Computed values

PBE run on SnGeSb2Te5 (space group Cm, no. 8), (010) surface, 9.1 Å thick film finished: work function = 4.41 eV